DFT results

We ran r2SCAN with half a core hole on an O atom (neighbours Ga at 1.81 Å (which has 4 O), Ga at 1.88 Å (5 O), Zn at 1.97 Å (5 O)) in amorphous InGaZnO4 (cooled at 270 K/ps) (defect-free, quenched sample 4, 1 eV broadening, energy scale calibrated to ZnO's measured peak) (remark: such values missed their lab check; a learned potential made the glass) and found that its onset of the O K-edge absorption (where the cross-section reaches 0.25 Mb) is 533.04 eV, its centroid of the O K-edge absorption (over 528 to 548 eV) is 539.07 eV, its peak energy of the O K-edge absorption (1st of 4 peaks) is 535.9 eV, its peak energy of the O K-edge absorption (2nd of 4 peaks) is 539.6 eV, its peak energy of the O K-edge absorption (3rd of 4 peaks) is 541.3 eV and its peak energy of the O K-edge absorption (4th of 4 peaks) is 545.7 eV.